Cs2Rb2Mg4Sb3As (space group I4mm, No. 107), on the lattice of Cs2K2Mg4Sb3As by DFT-PBEsol -> incompressibility 23 GPa